Simulation summary

With DD-RSH-CAM, we obtain for a substitutional bismuth impurity at the sulfur site (BiS) in stibnite Sb$_{2}$S$_{3}$ (space group Pnma) (4c site, 3-fold coordinated by antimony, average site–Sb distance 2.75 Å) a r$_{min}$(Bi–S), charge state q = +7 of 2.49 Å, a bismuth displacement from the lattice site in the +7 charge state of 0.58 Å, a r$_{min}$(Bi–S), charge state q = +5 of 2.53 Å, a bismuth displacement from the lattice site in the +5 charge state of 1.66 Å, a r$_{min}$(Bi–S), charge state q = +3 of 2.55 Å and a bismuth displacement from the lattice site in the +3 charge state of 1.69 Å.